DFT results

## NiSn (P6/mmm, hexagonal)
HSE06 results
remark: doubtful: it includes the strain energy of another functional's geometry
E_form: -0.26 eV/atom
expt.: NiSn (phase not stated): formation enthalpy -62.7 kJ/mol (298 K)

## ordered CoPtNi2Si0.5Ge1.5 (I4mm, tetragonal)
r²SCAN results
E_form: -0.27 eV/atom

## BaFeO6Te (P312, trigonal)
r²SCAN results
E_form: -1.78 eV/atom

## Pd7AlGe2 (I4/mmm)
r²SCAN results
E_form: -0.56 eV/atom

## CaGeIr2Si (P4/nmm, tetragonal)
MACE-MPA-0 (machine-learned potential) results
E_form: -0.78 eV/atom

## W2Mo2S3Te5 (P3m1)
SCAN+rVV10 results
E_form: -0.38 eV/atom

## Bi2OS2 (C2/m, monoclinic)
LDA results
remark: doubtful: it includes the strain energy of another functional's geometry
E_form: -0.78 eV/atom

## AsIn6P5 (C2, monoclinic)
SevenNet-l3i5 (machine-learned potential) results
E_form: -0.23 eV/atom

## N2SSe2Y4 (C2/m, monoclinic)
r²SCAN results
E_form: -2.21 eV/atom

## CZr3 (R-3m, rhombohedral)
r²SCAN+D3(BJ)-ATM results
E_form: -0.52 eV/atom

## Au2GaLaSi (P4/nmm, tetragonal)
TM results
remark: doubtful: it includes the strain energy of another functional's geometry
E_form: -0.71 eV/atom

## GeNSr2Zn (P21/m, monoclinic)
r²SCAN+D3(BJ)-ATM results
E_form: -0.67 eV/atom

## Ag7Co9 (P3m1, trigonal)
PET-OMat-S (machine-learned potential) results
E_form: 0.27 eV/atom

## Au2BaGaMg (I-4m2, tetragonal)
GGA-PBEsol results
E_form: -0.60 eV/atom

## Sn2Te3 (R-3m, rhombohedral), two-dimensional crystal, 1 ML
rVV10 results
E_form: -0.11 eV/atom

## Ca2Se4Si (Cmmm, orthorhombic)
HSE06 results
remark: doubtful: it includes the strain energy of another functional's geometry
E_form: -1.29 eV/atom